Calculated properties

CsRbRu2O8 [C2/m]; r2SCAN meta-GGA; computed direct band gap 0.19 eV